Simulation summary

Q: What does hybrid DFT (HSE06) give for the V_Si-Oᵢ complex in 4H-SiC (global-minimum configuration found for each charge state) (remark: not checked against measurements)?
A: The ΔEf (q = -1, EF = E_VBM) at a hydrostatic volume change ΔV/V0 = -1.5% is 23 meV, the ΔEf (q = -1, EF = E_VBM) at a hydrostatic volume change ΔV/V0 = +1.5% is -31 meV, the strain-induced shift in formation energy under -2% in-plane biaxial strain on (001), q = -1, EF = E_VBM is -286 meV, the strain-induced shift in formation energy under +2% in-plane biaxial strain on (001), q = -1, EF = E_VBM is 26 meV, the strain-induced shift in formation energy for the lowest-energy defect orientation, uniaxial stress along [100], -1% strain, q = -1, EF = E_VBM is -231 meV and the strain-induced shift in formation energy for the lowest-energy defect orientation, uniaxial stress along [100], +1% strain, q = -1, EF = E_VBM is -74 meV.